DFT results

ordered ZnSe₀.₄Te₀.₆ (space group I4̄m2) was studied in PET-OMAD-S (machine-learned potential), where its mean atomic volume equals 25.7 Å3/atom.
Ga₆AlSb₇ (space group Imm2) (-0.5% biaxial strain in the (001) plane) was studied in PBEsol, where its mean atomic volume equals 28.5 Å3/atom.
Within rigid-ion Morse (force field), Ba2SrTi3O9 (space group Amm2) (-2.25% uniaxial strain along [100]) (remark: doubtful) is found to have a mean atomic volume of 12.5 Å3/atom.
Within r2SCAN, Zr₄CN₃ (space group Pm3̄m) is found to have a mean atomic volume of 12.3 Å3/atom.